First-principles data

FeTi2O5 in Cmcm, neutral Fe vacancy
functional: r2SCAN+U
net moment change per monovacancy (ΔM_vac): 4 μ_B

Ba6In7O16 in I-43d, #220
functional: DFT (r2SCAN)
ρ: 4.73 g cm⁻³
ΔE vs. competing phases: 92 meV per atom
cohesive energy of the solid: 4.74 eV/atom
DOS(EF): 0.08 per eV per atom

Rh5Ti3 in Pbam, #55
functional: DFT (r2SCAN)
average formation energy E_f for a vacancy set: 1.73 eV

HgTh2 in I4/mcm, #140, (101) facet
functional: DFT (r2SCAN)
work function φ: 3.33 eV